Calculated properties

a free-standing (-111) film of 6 cation layers cut from monoclinic (P21/c) HfO2, with 2 H2O taken up on each face, doped with 2 La for Hf and 1 O vacancy per 44 Å² cell, dopants in the outermost cation layer; r2SCAN+rVV10 (remark: not checked against measurements; includes a lasting rearrangement of the host); ⟨ECoN⟩ of La 5.8; mean La bond distance 2.391 Å; average Bader charge on the lanthanum atoms 2.16 e; shortest La–La distance 3.64 Å; shortest La–vacancy distance d(La–V_O) 3.47 Å; mean bond-vector change far from the dopant atoms 0.01 Å